Computed values

Compound & Case & Functional & Remark & Result \\
\hline
polar o-phase (Pca21) HfO2 (011) film with 8 layers of metal ions and vacuum on both sides & polar axis c, with 1 × (O replaced by N on the positive face and O replaced by F on the negative face) per 37 Å² cell & HSE06 on r2SCAN+rVV10 geometries & not checked against measurements; rough, as the bare film leaves this phase & energy change from the bare film (per pair of charges put on the faces, taking up HF and NH3 and giving off H2O, negative if favorable) 1.793 eV \\
polar o-phase (Pca21) ZrO2 (111) film with 5 layers of metal ions and vacuum on both sides & polar axis c, with 1 H2O taken up on each face per 46 Å² cell & LDA on r2SCAN+rVV10 geometries & the same calculation in r2SCAN+rVV10 missed its lab check; includes the effect of the field from its faces' net charge; it may have no barrier to the lower form; only metastable & mean H2O uptake energy per molecule, relative to the adsorbate-free film (negative if downhill) -1.960 eV \\
polar o-phase (Pca21) Hf0.5Zr0.5O2 (001) film with 6 layers of metal ions and vacuum on both sides & polar axis c, Hf and Zr in alternate planes, with 2 × (O replaced by 2 F) on each face per 26 Å² cell, faces named by its polarization as cut & HSE06 on r2SCAN+rVV10 geometries & not checked against measurements; the film left that phase as it relaxed, and what it became depends on the search; rough, as the bare film leaves this phase & substitution energy per O replaced with 2 F, relative to the clean slab, with HF as reactant and H2O as by-product (negative if exothermic) -2.443 eV \\